crystal  space group  theory  electron effective mass [m0]
C$_7$H$_5$Cl$_3$O  #14  r2SCAN+rVV10  6.80
FeI2  C2/m  r2SCAN+U+rVV10  2.20
RuI$_3$Br  #11  r2SCAN+rVV10  1.10
TbTeI  Pmmn  r2SCAN+rVV10  0.73
HfPtSi  F-43m  r2SCAN  1.00
MgSn2O5  Cmcm  r2SCAN  0.30
CsBaMoF$_6$  #74  r2SCAN+U  1.20
LaY(PO$_4$)$_2$  #164  r2SCAN  5.90
C4H8N4  P21/c  r2SCAN+rVV10  2.30
KGeVTe$_3$  #11  r2SCAN+rVV10  6.10
Cs$_3$CoF$_5$  #140  r2SCAN+U  14.00
Ba$_3$SiAs$_4$  #62  r2SCAN+rVV10  1.50
Ba$_3$Mn$_2$Ge$_4$O$_{14}$  #5  r2SCAN+U  3.00
Na$_2$Pb$_3$NpS$_6$  #12  r2SCAN+rVV10  7.10
CsLiCl$_2$F$_8$  #12  r2SCAN  1.50
Sb$_2$Si$_3$O$_9$  #176  r2SCAN+rVV10  1.60
NaCoRuCl$_6$  #5  r2SCAN+U  47.00
CuPO$_3$F·2H$_2$O  #14  r2SCAN+rVV10  26.00
In$_2$GeTe$_6$  #15  r2SCAN+rVV10  0.67
LiZrSbS$_4$  #74  r2SCAN  0.72
CaAcBiTe  #160  r2SCAN+rVV10  0.30
CeAgPa$_2$O$_8$  #22  r2SCAN  7.50
Cs$_2$NiAs$_2$  #63  r2SCAN+rVV10  0.76
Fe$_8$SiO$_{12}$  #11  r2SCAN+U  24.00
LiSrInF$_6$  #149  r2SCAN  0.64
double perovskite NaLaFeWO$_6$  -  r2SCAN+U  13.00
C$_{24}$H$_{20}$Br$_2$O$_6$  #2  r2SCAN+rVV10  4.40
TmAl$_3$C$_3$  #194  r2SCAN  0.32
Ba$_2$IBrF$_2$  #99  r2SCAN+rVV10  0.49
La(CN2)Cl  P21/m  r2SCAN  2.80
Rb2LiBP2  C2/m  r2SCAN+rVV10  0.69
CsNpV$_2$O$_8$  #12  r2SCAN  3.00